Simulation summary

Q: What does r2SCAN give for the Ni-H pair (Ni on Cu's site and interstitial H) in Cu (Fm-3m) (108-site supercell, 3.99 Å apart, sharing 1 host neighbour, H beside 6 Cu)?
A: The atomic magnetic moment of nickel is 0.00 μ_B and the atomic magnetic moment of hydrogen is 0.00 μ_B.